Q: What does DFT-HSE06 give for an extra W atom on the S side of free-standing Janus monolayer WSSe in the 2H phase (remark: the same atoms are lower as another defect; not checked against measurements)?
A: The defect formation energy in the neutral charge state, with the W chemical potential set by bcc W is 6.22 eV.

Q: What does rev-vdW-DF2 give for free-standing 2H-MoS₂ monolayer with P replacing one S atom and a neighbouring S atom missing from the same plane (remark: a lower bound, as the guest's own compounds aren't counted; not checked against measurements)?
A: The E_f(q=0) under Mo-rich conditions with black P as the P reference is 2.04 eV and the E_f(q=0) under S-rich conditions with black P as the P reference is 4.71 eV.